MnP-type tungsten monophosphide(100) (#62), 5.7 Å thin film | PET-OMat-S (machine-learned potential) | surface energy: 2.12 J/m²
TaW3(010) (#65), 9.0 Å thin film | EAM (force field) | surface energy: 2.40 J/m²